First-principles data

We ran r²SCAN on Sc2PtAu (Amm2, no. 38) and found that its ε2^inter(3 eV) is 9.2 and its ε2^inter(5 eV) is 9.5.
We ran r²SCAN on Nb3Ru2Ir (Cmmm, no. 65) and found that its reflectance at 450 nm is 60 %, its reflectance at 550 nm is 63 %, its reflectance at 633 nm is 61 % and its reflectance at 650 nm is 60 %.
When Ni2MnV3(PO4)6 (P1, no. 1) is calculated with r2SCAN+U, the occupation n_3d per Ni atom is 8.2, the occupied Ni 3d band center relative to the valence band maximum is -4.53 eV, the occupation n_3d per Mn atom is 4.8, the occupied Mn 3d band center relative to the valence band maximum is -4.56 eV, the occupation n_3d per V atom is 3.0 and the occupied V 3d band center relative to the valence band maximum is -3.84 eV.
When Na3CePu3S8 (R-3m, no. 166) is calculated with r2SCAN+rVV10, the occupation n_5d per Ce atom is 2.1, the occupation n_4f per Ce atom is 1.0, the occupied Ce 4f band center relative to the valence band maximum is -1.51 eV, the occupation n_6d per Pu atom is 2.0, the occupation n_5f per Pu atom is 5.3 and the occupied Pu 5f band center relative to the valence band maximum is -0.64 eV.
When YbFeO4 (I41/amd) is calculated with r2SCAN+U, the dNN(Fe–O) is 1.71 Å and the dNN(Yb–O) is 2.28 Å.
We ran r²SCAN on double perovskite Ba2MgTeO6 and found that its average electron effective mass is 0.38 mₑ.
When MgGaAl (P-6m2, no. 187) is calculated with r²SCAN, the magnitude of CQ(Ga) is 30.3 MHz, the highest NQR transition frequency for Ga is 15.1 MHz, the aluminum electric field gradient (Vzz) is 0.84 ×10²¹ V/m², the asymmetry parameter of the electric field gradient at Al is 0.00, the magnitude of CQ(Al) is 2.99 MHz and the highest NQR transition frequency for Al is 0.897 MHz.
When Ce(NH3)3Cl3 (P-1) is calculated with r2SCAN+rVV10, the formation energy per atom is -1.0 eV atom⁻¹.
When NaLi2PdCl6 (P1, no. 1) is calculated with r²SCAN, the occupation n_4d per Pd atom is 8.4, the occupied Pd 4d band center relative to the valence band maximum is -3.23 eV, the occupation n_3p per Cl atom is 5.5 and the occupied Cl 3p band center relative to the valence band maximum is -2.43 eV.
When Na2NiCl5 (P2_1/m, no. 11) is calculated with r2SCAN+U+rVV10, the atomic volume is 24 Å3/atom.
We ran r2SCAN+U+rVV10 on CoMoPoO6 (P21212) and found that its atomic volume is 13 Å3/atom.
We ran r2SCAN+rVV10 on La8GeAs3Te4 (R-3m, no. 166) and found that its width of the energy range where the principal components of Re ε differ in sign is 0.00 eV and its average interband contribution to Im(ε) in the 800–2500 nm range is 2.3.